Computed values

We ran rev-vdW-DF2 on SiF4 adsorbed on the W (110) facet (remark: this method missed its lab check on binding energies) and found that its adsorption Gibbs free energy ΔG_ads(T, p) at T = 200 °C and p = 10 Pa, harmonic approximation is 0.85 eV, its adsorption Gibbs free energy ΔG_ads(T, p) at T = 300 °C and p = 10 Pa, harmonic approximation is 1.06 eV and its adsorption Gibbs free energy ΔG_ads(T, p) at T = 400 °C and p = 10 Pa, harmonic approximation is 1.26 eV.
When the reaction [C2H3O2]* + Hf(NEtMe)4 → NEtMe* + [C2H3O2]Hf(NEtMe)3* (Hf(NEtMe)4 = tetrakis(ethylmethylamido)hafnium) at a full inhibitor layer of acetic acid (bound by AcOH + OH* → C2H3O2* + H2O; 6.7 per nm²), less one molecule per cell, on amorphous HfO2 with 6.7×10¹⁴ OH/cm² (in-plane cell area 1.19 nm², pressure of the gas 10 Pa) is calculated with transition-state theory on HSE06-D3(BJ)//r2SCAN+rVV10 (remark: not checked against measurements; an unconfirmed saddle; crowded by its periodic images; one patch of a glass that a learned potential made; with estimated vibrations), the log10 of the forward rate constant from the adsorbed state (s⁻¹) at 250 °C is -6.6.
We ran r²SCAN on the N_O defect in a-In-Ga-Zn-O with a cation ratio of In:Ga:Zn = 1:1:4 (site-averaged, Fermi level at the conduction band minimum (n-type limit), ½N2 and ½O2 references) (remark: a learned potential made the glass; not checked against measurements, and a related check on crystals missed; a single hole may be bound too weakly) and found that its E_f (q = 0) is 4.50 eV.
We ran transition-state theory on r2SCAN+rVV10 on the reaction O-H* + Ru(EtCp)(dmpd) → O-Ru(EtCp)* + Hdmpd (Ru(EtCp)(dmpd) = (2,4-dimethylpentadienyl)(ethylcyclopentadienyl)ruthenium) at a full inhibitor layer of acetic acid (bound by AcOH + OH* → C2H3O2* + H2O; 0.7 per nm²) on methylated a-SiO2 slab modeling SiOCH, bearing 2.8 Si-CH3 groups and 1.4 OH groups per nm² (in-plane cell area 1.45 nm², pressure of the gas 10 Pa) (remark: not checked against measurements; one patch of a glass that a learned potential made; the slab may have a lower form; the top may be a constrained point on the way into the layer; with estimated vibrations) and found that its Ea(from adsorbed state, 250 °C) in the Arrhenius rate law is 1.47 eV, its log10(A / s⁻¹) for the reaction from the adsorbed state at 250 °C is 13.1, its log10 of the forward rate constant from the adsorbed state (s⁻¹) at 250 °C is -1.0, its log10 of the reverse rate constant in s⁻¹ at 250 °C is 8.1 and its log10 of the probability of reaction per gas-surface collision at 250 °C is -16.0.
We ran r2SCAN+rVV10 on w-GaN:Y with Y at 8.33% of cation sites ((0001) film, biaxial strain ε = -3%, one quasi-random cation arrangement in a Ga44Y4N48 cell) (remark: not checked against measurements) and found that its piezoelectrically stiffened longitudinal sound velocity along the c axis is 7.95 km/s.
When the etch step (*Si)3Si(CH3) + H2O(g) + H2O(g) → (*Si)2Si(CH3)(OH) + *SiH + H2O(g) (H2O breaking the Si-Si back bond, with a second H2O as the proton's relay) on Si(111), with one CH3 on each top Si atom (1.15 nm² cell) is calculated with r2SCAN+rVV10 (remark: not checked against measurements), the energy of co-adsorption of both molecules prior to reaction (exothermic negative) is -0.52 eV, the ΔE (separated reactants → separated products) is 0.74 eV, the energy change on forming the adsorbed products from the separated reactants is 0.40 eV and the energy required to desorb the volatile reaction product is 0.34 eV.
When the gas-phase dissociation HMe-amd⁺ → Me-amd + H⁺ (parent molecule: N,N'-dimethylacetamidine) is calculated with ωB97M-V//ωB97X-D3(BJ) (remark: not checked against measurements), the dissociation energy (T = 0 K) is 9.64 eV.
When an isolated neutral N–Ir atom pair (lowest-energy state found, with respect to the isolated atoms) is calculated with scalar-relativistic r2SCAN (remark: not checked against measurements), the interaction energy ΔE_int at 0.2 Å is 8447.0 eV, the interaction energy ΔE_int at 0.25 Å is 5191.3 eV, the interaction energy ΔE_int at 0.3 Å is 3380.9 eV, the interaction energy ΔE_int at 0.35 Å is 2264.7 eV, the interaction energy ΔE_int at 0.4 Å is 1564.0 eV and the interaction energy ΔE_int at 0.45 Å is 1113.3 eV.
We ran r²SCAN on an In atom (bonded to 4 O; to 5 O without the defect; 2.63 Å from the defect) at an O vacancy (charge 0; the missing O was bonded to 2 In, 1 Ga and 1 Zn; nearest metals Zn at 1.7 Å, Ga at 1.7 Å, In at 2.6 Å, In at 3.0 Å and In at 3.7 Å) in a-InGaZnO (In:Ga:Zn = 3:2:1) (remark: not checked against measurements; a learned potential made the glass; with the core hole its sign may differ) and found that its In 1s binding energy shift in the initial-state approximation, relative to the In mean in the pristine film is 0.56 eV and its defect-induced initial-state shift in the In 1s binding energy of the same atom is 0.20 eV.
When a shorted capacitor of wurtzite Al0.67Sc0.33N (0001) between Ti-ended TiN(111) electrodes (12 cation planes thick, ordered alloy with zigzag chains of the rarer cation, rock-salt TiN strained to fit the film, abrupt single-domain model) is calculated with r2SCAN+rVV10 (remark: not checked against measurements; the electrode is strained by up to 5.6%), the Ez in the film (+z along the out-of-plane polarization) is 3.9 MV/cm.
We ran LAK on r2SCAN geometries on an O atom (bonded to 3 In and 1 Zn; 2.88 Å from the defect) at interstitial H (charge -1; as H on metal; nearest metals In at 1.7 Å, In at 3.1 Å, In at 3.3 Å, Ga at 3.6 Å and Zn at 3.7 Å) in amorphous In-Ga-Zn oxide (In:Ga:Zn = 3:1:2) (remark: such values missed their lab check; a learned potential made the glass; usually not the lowest form at this charge; the sign means little, as η is near 1) and found that its ¹⁷O NMR quadrupolar coupling parameter C_Q is -1.88 MHz.
We ran ωB97X-D3(BJ) on gaseous SiCl2(NH3) (name: amminedichlorosilicon) and found that its vibrational zero-point energy is 1.165 eV, its lowest vibrational frequency in the harmonic approximation is 149 cm-1 and its highest harmonic frequency ω_max is 3604 cm-1.
When orthorhombic TiSi2 in Fddd, orthorhombic (C54-type structure, setting with b < a < c, [110] tensile loading, remaining stresses relaxed to zero) is calculated with r²SCAN, the deformation energy ΔE at 1% strain in tension is 1.3 meV/atom, the deformation energy ΔE at 2.5% strain in tension is 7.7 meV/atom, the deformation energy ΔE at 5% strain in tension is 29.0 meV/atom, the deformation energy ΔE at 7.5% strain in tension is 61.1 meV/atom, the deformation energy ΔE at 10% strain in tension is 101.2 meV/atom and the deformation energy ΔE at 12.5% strain in tension is 146.7 meV/atom.
When an isolated neutral Ar–Te atom pair (energy: CM frame, scattering: classical, potential: repulsive part, state: lowest found) is calculated with scalar-relativistic PBE0 (remark: not checked against measurements), the diffusion cross section at 100 eV is 4.77 Å², the diffusion cross section at 300 eV is 2.83 Å², the diffusion cross section at 1000 eV is 1.42 Å² and the diffusion cross section at 3000 eV is 0.687 Å².
We ran CCSD(T)//PBE0-D3(BJ) on the gas-phase reaction Zn(SiMe3)2 → Zn(SiMe3) + SiMe3 and found that its bond dissociation enthalpy at 298 K is 272.7 kJ/mol.
When a Pca2_1 Hf0.5Zr0.5O2 (011) slab in vacuum (8 cation layers) (3 NH3 adsorbed for every 37 Å² of each face, alternately stacked Hf and Zr planes, polar direction parallel to c) is calculated with PBEsol on r2SCAN+rVV10 geometries (remark: not checked against measurements; includes the effect of the field from its faces' net charge), the slab energy in excess of the bulk crystal and free NH3 at 0 K, divided by the total area of both surfaces is 0.404 J m-2 and the ΔE vs. bulk m-phase (P21/c) and free NH3 at 0 K is 173.3 meV per cation.